Calculated properties

AlIn2ScO6 [R3], at 5 GPa by PBE → calculated VBM–CBM gap 3.09 eV
LaYAl2O6 [R32], -2.4% biaxial strain in the (0001) plane, other dimensions held by PBE (remark: doubtful) → electron effective mass m* 1.14 m_0
AlGaNAs [P3m1] by PBEsol → average volume per atom 16.5 Å3/atom
AlGa2As3 [Imm2] by GFN1-xTB (tight binding) → Hill shear modulus 28.53 GPa, Young's modulus (Voigt–Reuss–Hill average) 73.65 GPa